Computed values

We ran HSE06 on NaBO<sub>2</sub> (space group R-3m, No. 166) and found that its calculated band gap is 5.97 eV.

We ran HSE06 on CaPo (space group P63/mmc) and found that its calculated band gap is 2.12 eV.